First-principles data

| formula | space group | case | method | N(E) within ~0.4 eV of E_F [states/eV per atom] |
|---|---|---|---|---|
| TaPd6Te | P4/mmm | neutral C interstitial, 32-atom cell | r2SCAN+SOC | 0.448 |